Calculated properties

BaYPd10 (Pmmm) was studied in DFT-r2SCAN, where its colour CIELAB (L*) equals 81, its colour CIELAB (a*) equals 0.00, its colour CIELAB (b*) equals 5 and its colour CIELAB (C*) equals 5. Hf2GaSi (P21/m) was studied in DFT-r2SCAN, where its colour CIELAB (L*) equals 75, its colour CIELAB (a*) equals -1, its colour CIELAB (b*) equals 1 and its colour CIELAB (C*) equals 2. Within r²SCAN+rVV10, orthorhombic AuSbSe (Pmn2$_1$, no. 31) is found to have a colour CIELAB (L*) of 76, a colour CIELAB (a*) of 1, a colour CIELAB (b*) of 3 and a colour CIELAB (C*) of 3. NiCo2Se4 (Fd-3m) was studied in DFT-r2SCAN, where its colour CIELAB (L*) equals 77, its colour CIELAB (a*) equals 1, its colour CIELAB (b*) equals 4 and its colour CIELAB (C*) equals 4. tetragonal CaHfNi$_2$ (P4/mmm, no. 123) was studied in DFT-r2SCAN, where its colour CIELAB (L*) equals 77, its colour CIELAB (a*) equals -4, its colour CIELAB (b*) equals 18 and its colour CIELAB (C*) equals 18. Within DFT-r2SCAN, tetragonal CaIr$_2$Ga$_2$ (I4/mmm, no. 139) is found to have a colour CIELAB (L*) of 75, a colour CIELAB (a*) of 5, a colour CIELAB (b*) of 0.00 and a colour CIELAB (C*) of 5. hexagonal ordered BaPdSb$_{0.5}$As$_{0.5}$ (P$\bar{6}$m2, no. 187) was studied in r²SCAN+rVV10, where its colour CIELAB (L*) equals 73, its colour CIELAB (a*) equals -4, its colour CIELAB (b*) equals 9 and its colour CIELAB (C*) equals 10. monoclinic Ca$_2$Pd$_6$P (C2/m, no. 12) was studied in DFT-r2SCAN, where its colour CIELAB (L*) equals 76, its colour CIELAB (a*) equals 1, its colour CIELAB (b*) equals 3 and its colour CIELAB (C*) equals 3. orthorhombic ScTi$_2$Pt$_2$In$_3$ (Amm2, no. 38) was studied in DFT-r2SCAN, where its colour CIELAB (L*) equals 80, its colour CIELAB (a*) equals -1, its colour CIELAB (b*) equals 3 and its colour CIELAB (C*) equals 3. Within DFT-r2SCAN, orthorhombic Ca$_2$NiRhSn$_2$ (Pmc2$_1$, no. 26) is found to have a colour CIELAB (L*) of 72, a colour CIELAB (a*) of 6, a colour CIELAB (b*) of -4 and a colour CIELAB (C*) of 7. tetragonal BiInTaO$_6$ (P4$_2$nm, no. 102) was studied in DFT-r2SCAN, where its colour CIELAB (L*) equals 53, its colour CIELAB (a*) equals -6, its colour CIELAB (b*) equals 17 and its colour CIELAB (C*) equals 18. orthorhombic Sr$_6$In$_5$Ga (Cmmm, no. 65) was studied in DFT-r2SCAN, where its colour CIELAB (L*) equals 79, its colour CIELAB (a*) equals 9, its colour CIELAB (b*) equals -6 and its colour CIELAB (C*) equals 10. orthorhombic LaAgGa$_2$ (Pnma, no. 62) was studied in DFT-r2SCAN, where its colour CIELAB (L*) equals 82, its colour CIELAB (a*) equals 1, its colour CIELAB (b*) equals -2 and its colour CIELAB (C*) equals 2. CaIr2Si2 (I4/mmm) was studied in DFT-r2SCAN, where its colour CIELAB (L*) equals 73, its colour CIELAB (a*) equals -2, its colour CIELAB (b*) equals 7 and its colour CIELAB (C*) equals 7. tetragonal CuGaAl (P4$_2$/mmc, no. 131) was studied in DFT-r2SCAN, where its colour CIELAB (L*) equals 82, its colour CIELAB (a*) equals -5, its colour CIELAB (b*) equals -9 and its colour CIELAB (C*) equals 10. hexagonal SrIrGa (P$\bar{6}$m2, no. 187) was studied in DFT-r2SCAN, where its colour CIELAB (L*) equals 78, its colour CIELAB (a*) equals -1, its colour CIELAB (b*) equals 0.00 and its colour CIELAB (C*) equals 1.